Computed values

compound & symmetry & system & method & strain normal to the (0001) plane [%] \\
\hline
19H-carborundum & - & (0001) in-plane biaxial strain of +3% & DFT-r2SCAN & -0.478 \\
Hf₃SnO₈ & P3m1 & (0001) in-plane biaxial strain of -0.8% & DFT (LDA) & 1.104 \\
AlBP₂ & P3m1 & (0001) in-plane biaxial strain of +2% & DFT-r2SCAN & -0.553 \\
Sc3In2N5 & R-3m & -1.5% biaxial strain in the (0001) plane & DFT-PBE & 0.757 \\